bare Ru(0001), surface Ru atom (bonded to H and 9 Ru, and to Si of the adsorbate; 0.1 Å above the adsorbate-free surface's top heavy atom; one of 2 alike) beside reacted SiH2(NMe2)2 (split into C4H13N2Si (on Ru) and H (on Ru)), coverage 0.99 per nm²
functional: RPBE ΔSCF on r²SCAN+rVV10 geometries
remark: its lab check passed, but had no case like this; other products may be lower
Ru 3d5/2 BE (vs. EF, one-point calibration to experiment): 279.64 eV
Ru 3d5/2 chemical shift referenced to the substrate's own Ru 3d5/2 line: -0.36 eV